{"formula": "HfTiC2", "sg": "R-3m", "case": "(10-10) surface, 5.5 Å film", "xc": "PBE", "average nearest-neighbour interatomic distance [angstrom]": 2.045, "distance between the top and bottom atomic planes of the slab [angstrom]": 4.315, "shortest interatomic contact [angstrom]": 1.961}
{"formula": "tetragonal copper(I) sulfide(0 0 1) slab", "case": "7.8 Å thick layer", "xc": "r2SCAN", "average nearest-neighbour interatomic distance [angstrom]": 2.214, "distance between the top and bottom atomic planes of the slab [angstrom]": 6.489, "shortest interatomic contact [angstrom]": 2.115}